Calculated properties

Q: What does DFT-r2SCAN give for Ca1 Ga1 La1 O4 (Pnma) (remark: without LO-TO splitting)?
A: The highest phonon wavenumber at q = 0 (without LO–TO splitting) is 666 cm^-1.